First-principles data

We ran CHGNet 0.3.0 (machine-learned potential) on Hf$_{2}$CN in Pm (sheared by +3.6% between the [001] and [100] axes) and found that its strain energy per atom is 3.614 meV per atom and its shearing stress (τ) is 2.668 GPa.
When ordered Sn$_{0.125}$Si$_{0.875}$ in P-43m ((001)-plane biaxial strain: +1%, cell clamped out of plane) is calculated with MS2, the strain energy per atom is 2.770 meV per atom and the ⟨σ$_{∥}$⟩ (tension positive) is 2.047 GPa.
When V2CoNiSi8 in R3m (+2% biaxial strain in the (0001) plane) is calculated with PET-MAD-S 1.6 (machine-learned potential), the strain energy per atom is 8.858 meV per atom and the ⟨σ$_{∥}$⟩ (tension positive) is 4.887 GPa.
We ran PET-OMat-S (machine-learned potential) on ordered Ta$_{0.8}$Nb$_{0.2}$C in I4/mmm (sheared by +2.4% between the [001] and [110] axes) and found that its strain energy per atom is 2.711 meV per atom and its shearing stress (τ) is 3.275 GPa.
We ran LDA on Mo4SeTe7 in P3m1 (+1% uniaxial strain along [1-100], other dimensions held) and found that its strain energy per atom is 1.052 meV per atom and its uniaxial stress σ (positive in tension) is 1.386 GPa.
When α-tungsten trioxide in P4/ncc (+2.4% equibiaxial strain in (001)) is calculated with MACE-MPA-0 (machine-learned potential) (remark: doubtful), the strain energy per atom is 17.67 meV per atom and the ⟨σ$_{∥}$⟩ (tension positive) is 9.413 GPa.
When HfTiSi4 in F222 (-1% uniaxial strain along [001]) is calculated with MACE-MPA-0 (machine-learned potential), the strain energy per atom is 1.549 meV per atom and the uniaxial stress σ (positive in tension) is -3.298 GPa.
When Co$_{10}$NiCu in P3m1 (+0.8% equibiaxial strain in (0001)) is calculated with MACE-MPA-0 (machine-learned potential), the strain energy per atom is 1.745 meV per atom and the ⟨σ$_{∥}$⟩ (tension positive) is 3.106 GPa.
When ordered W$_{0.5}$Mo$_{0.5}$O$_{3}$ in Pm ([010] axis strained uniaxially by +1.2%) is calculated with rVV10, the strain energy per atom is 1.382 meV per atom and the uniaxial stress σ (positive in tension) is 2.848 GPa.
We ran GGA-PBEsol on AlGa$_{2}$SbAs$_{2}$ in P3m1 (+2% equibiaxial strain in (10-10)) and found that its strain energy per atom is 7.141 meV per atom and its ⟨σ$_{∥}$⟩ (tension positive) is 2.390 GPa.
When B3 aluminum phosphide (+2% equibiaxial strain in (001)) is calculated with GGA-PBE, the strain energy per atom is 6.351 meV per atom and the ⟨σ$_{∥}$⟩ (tension positive) is 2.361 GPa.
When Zr$_{2}$Ni in I4/mcm (-2.4% equibiaxial strain in (001)) is calculated with EAM (force field), the strain energy per atom is 10.09 meV per atom and the ⟨σ$_{∥}$⟩ (tension positive) is -3.926 GPa.